Simulation summary

Cs2K2HgSb2 (cesium potassium mercury antimonide) (space group R-3m, rhombohedral), (11-20) slab, 6.1 Å film by r2SCAN => ionization energy 2.34 eV